Simulation summary

Li₅TiN₃ [Pmm2], spin-restricted by DFT (r2SCAN) → V/N 9.7 A^3/atom